Task: estimate the r2SCAN result for CsRb4F5 (space group C2/m).
Answer: E_form -2.82 eV/atom